Calculated properties

## TaNb3Ir5Ga (P2/m)
LDA results
formation energy: -0.51 eV per atom

## triclinic Cu14B14PoSe13S14 (P1, #1)
r2SCANh results
net magnetic moment: 0.00 μB per atom

## monoclinic Cu2Mg10Zn13Te24 (Pm, #6)
r2SCAN results
formation energy: -0.71 eV per atom

## rhombohedral Y2Ru3Si (R-3m, #166)
PBEsol results
volume: 16.9 Å³ per atom

## orthorhombic Zn15GeF32 (Cmmm, #65), spin-paired calculation
r2SCAN+rVV10 results
density: 4.93 g/cm³
cohesive energy: 3.75 eV/atom

## tetragonal Sr4Bi2O (P4/nmm, #129)
SCAN results
density: 5.63 g/cm³

## monoclinic GaTeI (P21/c, #14)
r2SCAN results
calculated band gap: 2.11 eV

## rhombohedral Ti4Fe3Co(11-26) (R-3m, #166)
r2SCAN results
surface energy: 2.68 J/m²

## triclinic K6YZr4Se10 (P-1, #2)
r2SCAN+rVV10 results
formation energy: -1.52 eV per atom

## rhombohedral Li3Ga4SbTe6 (R3, #146)
HSE06 results
calculated least direct gap: 2.05 eV
calculated band gap with spin-orbit coupling: 1.75 eV

## Cr2MnC2 (Cmcm)
r2SCAN results
bulk modulus: 221 GPa

## orthorhombic Sc3Bi2Se (Fddd, #70)
r2SCAN results
shear modulus: 41 GPa
Young's modulus: 103 GPa